First-principles data

B2GP-PLYP-D3(BJ)//ωB97X-D3(BJ) predicts that gaseous BF3(SMe2) (name: (dimethyl sulfide)trifluoroboron) (remark: not checked against measurements) has a vertical ionization energy of 10.50 eV, an adiabatic ionization energy (the cation is in loosely held pieces) of 8.74 eV, an adiabatic electron affinity (the anion is in loosely held pieces) of 0.37 eV and an anion vertical detachment energy (the anion is in loosely held pieces) of 3.99 eV.

CCSD(T)//ωB97X-D3(BJ) gives gaseous YH3 (name: yttrium trihydride) (remark: not checked against measurements) a vertical ionization energy of 9.58 eV, an adiabatic ionization energy (the cation is rearranged) of 7.56 eV, a vertical electron affinity of 0.54 eV, an adiabatic electron affinity of 0.89 eV and an anion vertical detachment energy of 1.03 eV.

B2GP-PLYP-D3(BJ)//ωB97X-D3(BJ) predicts that gaseous SnMe(OMe) (name: methoxo(methyl)tin) (remark: not checked against measurements) has a vertical ionization energy of 8.35 eV, an adiabatic ionization energy of 8.03 eV, a vertical electron affinity of 0.47 eV, an adiabatic electron affinity of 0.62 eV and an anion vertical detachment energy of 0.82 eV.

PBE0-D3(BJ)//ωB97X-D3(BJ) gives gaseous C6H5F (name: fluorobenzene) a vertical ionization energy of 9.23 eV and an adiabatic ionization energy of 8.98 eV.

CCSD(T)//ωB97X-D3(BJ) predicts that gaseous TiCpMe2 (name: (cyclopentadienyl)dimethyltitanium) (remark: not checked against measurements) has a vertical ionization energy of 6.88 eV, an adiabatic ionization energy of 6.59 eV, a vertical electron affinity of 0.23 eV, an adiabatic electron affinity of 0.54 eV and an anion vertical detachment energy of 0.73 eV.

CCSD(T)//ωB97X-D3(BJ) gives gaseous BuPO3H2 (name: butylphosphonic acid) a vertical ionization energy of 10.87 eV.

r²SCAN-D4//ωB97X-D3(BJ) gives gaseous PdF2 (name: palladium difluoride) (remark: not checked against measurements; a ground state's spin is unsure) a vertical ionization energy of 11.16 eV, an adiabatic ionization energy of 11.05 eV and an adiabatic electron affinity of 3.11 eV.

B2GP-PLYP-D3(BJ)//ωB97X-D3(BJ) gives gaseous P(vinyl)2 (name: divinylphosphorus) (remark: not checked against measurements) a vertical ionization energy of 7.35 eV, an adiabatic ionization energy of 7.30 eV, a vertical electron affinity of 1.22 eV, an adiabatic electron affinity of 1.36 eV and an anion vertical detachment energy of 1.39 eV.

CCSD(T)//ωB97X-D3(BJ) gives gaseous SiMe(NH2) (name: amido(methyl)silicon) (remark: not checked against measurements) a vertical ionization energy of 8.41 eV and an adiabatic ionization energy of 7.97 eV.

ωB97M-V//ωB97X-D3(BJ) gives gaseous MoFCl2 (name: dichlorofluoromolybdenum) (remark: not checked against measurements) a vertical ionization energy of 9.48 eV, an adiabatic ionization energy of 9.18 eV, a vertical electron affinity of 1.44 eV, an adiabatic electron affinity of 2.14 eV and an anion vertical detachment energy of 2.91 eV.

CCSD(T)//ωB97X-D3(BJ) gives gaseous AlF2(NH2) (name: amidodifluoroaluminium) a vertical ionization energy of 10.82 eV.

PBE0-D3(BJ)//ωB97X-D3(BJ) predicts that gaseous Rh(OMe) (name: methoxorhodium) (remark: not checked against measurements) has a vertical ionization energy of 7.79 eV, an adiabatic ionization energy (the cation is rearranged) of 7.14 eV and a vertical electron affinity of 0.91 eV.

ωB97M-V//ωB97X-D3(BJ) predicts that gaseous InH2(tBu) (name: (tert-butyl)dihydridoindium) (remark: not checked against measurements) has a vertical ionization energy of 8.53 eV, an adiabatic ionization energy of 7.53 eV, a vertical electron affinity of 0.13 eV, an adiabatic electron affinity of 0.57 eV and an anion vertical detachment energy of 1.24 eV.

r²SCAN-D4//ωB97X-D3(BJ) predicts that gaseous Ba(OH)2 (name: dihydroxobarium) (remark: not checked against measurements) has a vertical ionization energy of 8.37 eV, an adiabatic ionization energy of 7.75 eV, a vertical electron affinity of 0.25 eV, an adiabatic electron affinity of 0.32 eV and an anion vertical detachment energy of 0.35 eV.

r²SCAN-D4//ωB97X-D3(BJ) predicts that gaseous SiCl3(OtBu) (name: (tert-butoxy)trichlorosilane) (remark: not checked against measurements) has a vertical ionization energy of 10.01 eV, an adiabatic ionization energy of 9.55 eV, an adiabatic electron affinity of 0.44 eV and an anion vertical detachment energy of 2.56 eV.

PBE0-D3(BJ)//ωB97X-D3(BJ) gives gaseous SeMe(NCO) (name: (isocyanato)(methyl)selenium) (remark: not checked against measurements) a vertical ionization energy of 8.57 eV, an adiabatic ionization energy of 8.41 eV, an adiabatic electron affinity of 1.27 eV and an anion vertical detachment energy of 3.05 eV.

B2GP-PLYP-D3(BJ)//ωB97X-D3(BJ) predicts that gaseous SnCl2(NH2) (name: amidodichlorotin) (remark: not checked against measurements) has a vertical ionization energy of 8.80 eV, an adiabatic ionization energy of 8.01 eV, a vertical electron affinity of 2.60 eV, an adiabatic electron affinity of 3.42 eV and an anion vertical detachment energy of 4.12 eV.

CCSD(T)//ωB97X-D3(BJ) predicts that gaseous WH5 (name: tungsten pentahydride) (remark: not checked against measurements) has a vertical ionization energy of 8.72 eV, an adiabatic ionization energy (the cation is rearranged) of 8.54 eV, a vertical electron affinity of 0.96 eV, an adiabatic electron affinity of 1.41 eV and an anion vertical detachment energy of 2.65 eV.

r²SCAN-D4//ωB97X-D3(BJ) predicts that gaseous InMe3(NMe3) (name: trimethyl(trimethylamine)indium) (remark: not checked against measurements) has a vertical ionization energy of 7.97 eV and an adiabatic ionization energy of 7.11 eV.

B2GP-PLYP-D3(BJ)//ωB97X-D3(BJ) predicts that gaseous TiI4 (name: titanium tetraiodide) has a vertical ionization energy of 9.11 eV.

B2GP-PLYP-D3(BJ)//ωB97X-D3(BJ) predicts that gaseous BH2(SiMe3) (name: (trimethylsilyl)borane) (remark: not checked against measurements) has a vertical ionization energy of 9.65 eV, an adiabatic ionization energy (the cation is rearranged) of 8.29 eV, a vertical electron affinity of 0.31 eV, an adiabatic electron affinity of 0.58 eV and an anion vertical detachment energy of 0.73 eV.

B2GP-PLYP-D3(BJ)//ωB97X-D3(BJ) gives gaseous AlCl2(NHMe) (name: dichloro(methylamido)aluminium) a vertical ionization energy of 9.52 eV.

CCSD(T)//ωB97X-D3(BJ) predicts that gaseous GeCl2(NCMe) (name: (acetonitrile)dichlorogermanium) (remark: not checked against measurements) has a vertical ionization energy of 9.33 eV, an adiabatic ionization energy of 8.44 eV, an adiabatic electron affinity (the anion is in loosely held pieces) of 1.51 eV and an anion vertical detachment energy (the anion is in loosely held pieces) of 2.16 eV.

ωB97M-V//ωB97X-D3(BJ) gives gaseous GeMe(vinyl) (name: methyl(vinyl)germanium) (remark: not checked against measurements) a vertical ionization energy of 8.28 eV, an adiabatic ionization energy of 7.84 eV, a vertical electron affinity of 0.54 eV, an adiabatic electron affinity of 0.70 eV and an anion vertical detachment energy of 0.78 eV.